First-principles data

Calculations on CdZnSe2 (space group P-4m2) (+2% (001) biaxial strain) with AM05 yield a mean electron mass of 0.07 m_e.

With SevenNet-0 (machine-learned potential), we obtain for MgTi2O4 (space group I4/mmm) an energy of formation of -2.24 eV/atom.

Calculations on WSnO4 (space group Pnna) with PBE yield a mean electron mass of 2.63 m_e.

With PBEsol, we obtain for Ga2AlP3 (space group Imm2) a volume of 20.2 Å³/atom.

With PBE+D3(BJ), we obtain for VWSSe3 (space group P3m1) (+2% biaxial strain in the (0001) plane) a net moment of 0.15 μB/atom.

With PBEsol, we obtain for Sr4RhSbO8 (space group C2/m) (+0.75% uniaxial strain along [010]) (remark: doubtful) a density of states within about 0.4 eV of the Fermi level of 0.130 states/eV per atom.

Calculations on Ta6CN2 (space group P312) (+0.8% biaxial strain in the (10-10) plane) with PBE yield a density of states within about 0.2 eV of the Fermi level of 0.310 states/eV per atom, an energy relative to the unstrained cell of 2.886 meV/atom and a mean in-plane stress, positive in tension of 4.193 GPa.

With MACE-MPA-0 (machine-learned potential), we obtain for Cu2OSe (space group P-6m2) an energy of formation of -0.18 eV/atom.

Calculations on α-GeTe (space group R3m) (-2.4% biaxial strain in the (0001) plane) with PBEsol yield an energy relative to the unstrained cell of 10.20 meV/atom and a mean in-plane stress, positive in tension of -2.613 GPa.

With SCAN, we obtain for Ca3Au8 (space group Im-3m) (remark: doubtful: it includes the strain energy of another functional's geometry) an energy of formation of -0.60 eV/atom.

With PBE, we obtain for SnGe (space group F-43m) (remark: doubtful) a density of states within about 0.2 eV of the Fermi level of 0.059 states/eV per atom.

With HSE06@PBE, we obtain for MoWO6 (space group P4mm) (+1.5% (001) biaxial strain) a calculated band gap of 1.77 eV.